According to AM05, Mn on the Fe site (Mn_Fe) (next to 4 Co, 4 Fe and 4 Ni) in tetragonal CoFe₅Ni₂Pd₂ in P4/mmm (20% Mn doping) has a DOS within ~0.4 eV of EF of 0.966 states/eV per atom, a spin polarization near EF of -39.53 %, a total spin moment per cell of 18.07 μB and a maximum spin magnetic moment on a single atom of 3.093 μB. According to MS-PBEl, cubic MoNi₅ in F4̄3m has a DOS within ~0.4 eV of EF of 0.963 states/eV per atom.